Simulation summary

YAuInGa4 [P4/mmm] was studied in MS2, where its mean density of states in a window of roughly ±0.2 eV centred on EF equals 0.418 states/eV per atom. Within PET-OMAD-S (machine-learned potential), Sn2Si3Ge5 [R3m] is found to have a Hill shear modulus of 30.45 GPa, a Hill Young's modulus EH of 78.45 GPa, an elastic stiffness coefficient c11 of 106.8 GPa, an elastic stiffness coefficient c12 of 40.80 GPa, an elastic stiffness coefficient c13 of 35.36 GPa and an elastic stiffness coefficient c33 of 119.2 GPa. LaPt3P [P4mm] was studied in DFT-HSE06, where its lowest q = 0 optical phonon frequency ν_opt (minus sign if imaginary) equals 77.90 cm-1. Within revPBE0, In2Ga2P2SbAs [P2] is found to have a calculated VBM–CBM gap of 1.2 eV. Within DFT-PBEsol, Hf3TiSn2 [Fmm2] (remark: doubtful) is found to have a crystallographic density Dx of 10.86 g/cm^3. L12 TiAl3 [Pm-3m] (+1.5% shear strain between [110] and [001]) was studied in HSEsol, where its mean density of states in a window of roughly ±0.2 eV centred on EF equals 0.487 states/eV per atom, its average Fermi velocity equals 5.853 10⁵ m/s, its E(ε) − E(0) equals 0.878 meV/atom and its shear stress τ equals 1.277 GPa. La3FeBi [R3m] was studied in DFT-HSE06, where its calculated VBM–CBM gap equals 0.0 eV. Pd3Pt5In4 [P-1] was studied in DFT-PBEsol, where its incompressibility equals 185 GPa. When unstrained PtGe2 (Pnnm) is measured, the band gap is 0 eV (metallic, no gap). Within HISS, PtGe2 [Pnnm] (-2% biaxial strain in the (001) plane) is found to have a calculated VBM–CBM gap of 0.0 eV. In3GaS4 [Cmcm] was studied in DFT (LDA) (remark: doubtful: it relaxed to a cell whose proportions differ from the given one's by over 8%), where its cell volume per atom equals 23 Å^3/atom. InAl2NAs2 [Cm] was studied in SevenNet-0 (machine-learned potential) (remark: doubtful: it relaxed to a cell whose proportions differ from the given one's by over 8%), where its Debye characteristic temperature from elastic data equals 262.7 K. Within DFT-r2SCAN, CaF2 [Fm-3m] (-2% uniaxial strain along [110]) is found to have an E(ε) − E(0) of 1.771 meV/atom and a uniaxial stress (+ tensile, − compressive) of -2.115 GPa. Within r²SCAN+D3(BJ), TiPtSSe3 [P3m1] (same cell size and shape as ZrPtSSe3) (remark: doubtful: the gap is so narrow that the bands may be crossed or inverted) is found to have a calculated VBM–CBM gap of 0.1 eV. Within DFT-PBEsol, InAl4SbAs4 [R3m] (-0.5% biaxial strain parallel to (11-20)) is found to have an E(ε) − E(0) of 0.509 meV/atom and an average in-plane stress (tensile positive) of -0.652 GPa. Within DFT-r2SCAN, PbSe2 [I4/mcm] (remark: doubtful: the cell may not be fully relaxed; without LO-TO splitting) is found to have a highest-frequency Γ mode without LO–TO splitting of 271 cm-1. MgPbS2 [P6_3mc] was studied in rVV10, where its conduction-band effective mass equals 0.41 m₀. Experiment gives AlP (cubic, F-43m) a band gap of 2.42 eV. AlP [P4_2/mnm] was studied in DFT-HSE06, where its calculated VBM–CBM gap equals 2.5 eV. Ca2AsP7 [P1] was studied in DFT-PBEsol (remark: doubtful), where its average high-frequency dielectric constant equals 9.936 and its direction-averaged n(0) equals 3.152. Cu3WAs2 [P-4m2] was studied in DFT-HSE06, where its cell volume per atom equals 15 Å^3/atom. Sr2CaSbBr3 [P4/mmm] was studied in PBEsol+D3, where its elastic stiffness coefficient c33 equals 91.11 GPa, its elastic stiffness coefficient c44 equals 11.13 GPa, its νH equals 0.253, its longitudinal wave speed cL in a polycrystal equals 3.766 km/s, its transverse sound velocity vt of the polycrystalline aggregate equals 2.165 km/s and its Debye characteristic temperature from elastic data equals 220.5 K. B5N3P2 [Cm] was studied in PET-OMAD-S (machine-learned potential), where its cell volume per atom equals 10 Å^3/atom. Within DFT-HSE06, Cu4Hg2SiGeS8 [Pm] (+1% uniaxial strain along [100]) is found to have a unit cell dimension a of 6.378 angstrom, a unit-cell parameter b of 7.661 angstrom, a lattice parameter c of 6.540 angstrom, a crystallographic density Dx of 5.261 g/cm^3, a mean nearest-neighbour (NN) spacing of 2.268 angstrom and a shortest Hg–neighbor distance in the first coordination shell of 2.547 angstrom. Within DFT-PBEsol, PdTe2 [P-3m1] (-2% uniaxial strain along [11-20]) is found to have a lowest q = 0 optical phonon frequency ν_opt (minus sign if imaginary) of 79.73 cm-1. Within r²SCAN+SOC, BaMgAl [I4/mmm] is found to have a mean density of states in a window of roughly ±0.2 eV centred on EF of 0.634 states/eV per atom.